First-principles data

OH-covered amorphous SiO$_2$ (4.1 nm⁻²), etch step (*O)3Si(OH) + HF(g) + NH3(g) → (*O)2SiF(OH) + *OH + NH3(g) (HF breaking the Si-O back bond, with NH3 as the proton's relay), at one SiO₄ unit with initial-state Si–O distances of 1.60, 1.63, 1.64 and 1.64 Å, lateral cell area 1.45 nm² by rev-vdW-DF2//r²SCAN+rVV10 (remark: r2SCAN+rVV10 missed its lab check on barriers; a better way to the gas may need less; a higher saddle may lie on the way; one patch of a glass that a learned potential made; one site of one small amorphous model; the saddle covers only a later part of the step; the surface is metastable, as it has a lower form) -> overall activation energy with desorption included, taken as the largest climb from any state to a later one 1.11 eV